First-principles data

## HfTa2C3 (P-3m1)
PBE results
remark: without LO-TO splitting
highest zone-center phonon: 645 cm⁻¹

## tetragonal Hf3C2N(001) (I4/mmm, #139), slab thickness = 6.9 Å
PBEsol results
density of states within about 0.2 eV of the Fermi level: 0.210 states/eV per atom

## tetragonal Fe2MgO3(001) (I4/mmm, #139), slab thickness = 6.4 Å
LDA results
work function: 3.2 eV

## rhombohedral AlCoO3 (R-3, #148), indium dopant on an aluminum site (In(Al)), site fraction 1/8
optB88-vdW results
remark: doubtful: it includes the strain energy of another functional's geometry
substitution energy: 5.1 eV

## PtAsF (P3m1), sheet, 1 layer
r2SCAN+rVV10 results
theoretical band gap: 2.1 eV

## monoclinic ZnSnSi2O6(001) (C2/c, #15), slab thickness = 10.2 Å
r²SCAN results
mean distance to the nearest neighbour: 1.687 Å
distance between the film's outermost nuclei: 9.777 Å
shortest distance between two atoms: 1.589 Å

## orthorhombic W2MoO9 (Cmmm, #65)
LDA+U results
remark: doubtful: the cell and its end members may not have kept one structure
energy of mixing from WO3 and MoO3 in the P6/mmm structure: 0.760 meV/atom

## CuPt-type In0.5Al0.5P(11-20), slab thickness = 8.1 Å
WC results
electron affinity: 4.2 eV